Calculated properties

The complex formed by fluorine substituting for oxygen and scandium substituting for hafnium (F_O–Sc_Hf) in monoclinic HfO₂ (0 charge state, on the oxygen site with 3 hafnium neighbors between 2.04 and 2.14 Å) was studied in DFT-r2SCAN (remark: such values missed their lab check), where its mean O 1s BE shift vs. defect-free bulk in the initial-state approximation (2 atoms 2.2 Å from the defect centre, lower-valued of 2 groups at this distance) equals -0.20 eV, its initial-state O 1s core-level binding energy shift relative to the pristine crystal for an atom 2.2 Å from the defect center (higher value of 2 inequivalent site types at that distance) equals -0.08 eV, its initial-state O 1s BE shift vs. pristine bulk (one atom, 2.6 Å from defect center) equals -0.25 eV, its initial-state O 1s BE shift vs. pristine bulk (one atom, 2.8 Å from defect center) equals -0.21 eV, its initial-state O 1s core-level binding-energy shift relative to the perfect crystal (single atom 3.2 Å from the defect center, lower value of the 2 inequivalent sites at that distance) equals -0.05 eV and its initial-state O 1s core-level binding energy shift relative to the pristine crystal for an atom 3.2 Å from the defect center (higher value of 2 inequivalent site types at that distance) equals 0.06 eV.

The etch step (*O)SiF3 + H(g) → *O• + SiHF3(g) (H• breaking the last Si-O back bond, from the Si side; once the site has reacted with 1 HF) on F-terminated α-quartz SiO₂(0001) (9.7 F/nm²) (cell area 1.44 nm²) was studied in rev-vdW-DF2//r2SCAN+rVV10 (remark: r2SCAN+rVV10 missed its lab check on barriers; a lower path may exist; semilocal DFT tends to lower or remove radicals' barriers), where its ΔE‡ relative to the adsorbed reactants equals 1.69 eV, its transition-state energy relative to the separated reactants equals 1.66 eV, its E_a,rev (from adsorbed products) equals 0.28 eV and its ΔE_overall (maximum of later-state minus earlier-state energy, incl. desorption) equals 1.80 eV.